crystal & system & functional & remark & reaction energy from total electronic energies [eV] & ΔG$_{rxn}$ (200 °C, each gas at 1 bar) [eV] & ΔG$_{rxn}$ (300 °C, each gas at 1 bar) [eV] & ΔG$_{rxn}$ (400 °C, each gas at 1 bar) [eV] \\
\hline
the reaction Ir(C2H4)2(acac)(g) + 7 H2O(g) → Ir(s) + 9 CO(g) + 29/2 H2(g) & acac: acetylacetonate & optB88-vdW//rev-vdW-DF2 & this method missed its lab check, putting depositions too far uphill & 13.44 & 0.48 & -1.56 & -3.62 \\